Computed values

[r2SCAN+U] rhombohedral BiMg2FeO6 [No. 146]: ΔHf = -2.00 eV atom⁻¹
[r²SCAN] orthorhombic Mg2ZnSe2S [No. 36]: ΔHf = -1.31 eV atom⁻¹
[r²SCAN] tetragonal CuAs3 [No. 122]: ΔHf = 0.04 eV atom⁻¹
[r2SCANh] monoclinic PbCu2O2 [No. 15]: ΔHf = -0.81 eV atom⁻¹
[r²SCAN] tetragonal TiW7 [No. 123]: ΔHf = -0.07 eV atom⁻¹
[r²SCAN] trigonal BaCa2P2 [No. 164]: ΔHf = -1.36 eV atom⁻¹
[r2SCAN+rVV10] monoclinic BiTeSe [No. 12]: ΔHf = -0.28 eV atom⁻¹
[r²SCAN] tetragonal Hf3Rh [No. 121]: ΔHf = -0.44 eV atom⁻¹